Computed values

r2SCAN run on AsIr2 (Fm-3m) finished: bulk modulus = 260 GPa
r2SCAN run on BBeMn (Cmcm) finished: bulk modulus = 227 GPa